Computed values

tetragonal Ti3Sm2Na2O10 (space group I4/mmm)
functional: DFT (r2SCAN)
volume: 12 Å³/atom

Mg2AgAu2 (space group P4/mbm)
functional: DFT (r2SCAN)
distance between the nearest magnesium and gold atoms: 2.69 Å
distance between the nearest silver and gold atoms: 2.91 Å

monoclinic IrSnS4 (space group C2/m)
functional: r²SCAN+rVV10
PDOS(EF) of tin 5s orbitals per eV per atom of Sn: 0.014
PDOS(EF) of tin 5p orbitals per eV per atom of Sn: 0.080
PDOS(EF) of iridium 5d orbitals per eV per atom of Ir: 1.52
PDOS(EF) of sulfur 3p orbitals per eV per atom of S: 0.76

tetragonal Ni2HfB2 (space group I4/mmm)
functional: DFT (r2SCAN)
Hf 5d electron count per atom (filled states): 3.0
occupied Hf 5d band center relative to the Fermi level: -3.61 eV
Ni 3d electron count per atom (filled states): 8.7
occupied Ni 3d band center relative to the Fermi level: -2.76 eV
B 2p electron count per atom (filled states): 2.7
occupied B 2p band center relative to the Fermi level: -4.17 eV

tetragonal ZrMg5Sc4 (space group P4/mmm)
functional: DFT (r2SCAN)
remark: metallic, and in good metals electrons carry most of the heat
B/G ratio: 1.81
speed of longitudinal sound waves: 5.84 km/s
shear-wave speed cs: 3.29 km/s
vm: 3.66 km/s
Debye temperature: 384 K
minimum lattice thermal conductivity κ_min: 0.86 W/(m·K)

tetragonal scandium monogermanide (space group I41/amd)
functional: DFT (r2SCAN)
ΔHf: -0.9 eV/atom

Zn2In (space group P63/mmc)
functional: DFT (r2SCAN)
Zn 3d electron count per atom (filled states): 10
occupied Zn 3d band center relative to the Fermi level: -7.95 eV
In 5s electron count per atom (filled states): 1.5
occupied In 5s band center relative to the Fermi level: -5.22 eV
In 5p electron count per atom (filled states): 2.6
occupied In 5p band center relative to the Fermi level: -3.84 eV

triclinic ZrBa4N4 (space group P-1)
functional: hybrid DFT (HSE06)
computed Eg (direct): 1.85 eV
computed Eg (with SOC): 1.84 eV

orthorhombic copper germanate
functional: DFT (r2SCAN)
in-plane electron effective mass: 2.7 m₀
electron DOS mass mde: 12 m₀
effective density of states in the conduction band at 300 K: 1e+21 cm^-3
energy of the next same-spin conduction band above the lowest conduction band: 0.00 eV
effective mass (holes): 4.5 m₀
in-plane mh*: 4.0 m₀

monoclinic Ba2TeO5 (space group C2/c)
functional: DFT (r2SCAN)
remark: elastically unstable
C46: 15.0 GPa

orthorhombic Ti2ZrO (space group Cmmm)
functional: DFT (r2SCAN)
Bader partial charge averaged over Zr sites: 0.85 e
Bader partial charge averaged over Ti sites: 0.33 e
Bader partial charge averaged over O sites: -1.50 e

monoclinic Y4GeAs2Se (space group P2/m)
functional: DFT (r2SCAN)
bare intraband plasma frequency ħω_p: 1.98 eV
smallest eigenvalue of the unscreened plasma frequency tensor: 1.77 eV
lowest plasmon excitation energy: 16.23 eV
percentage of solar radiation absorbed by an opaque slab: 63 %
daylight transmittance of a 10 nm film: 42 %
energy width ΔE of the hyperbolic window: 0.00 eV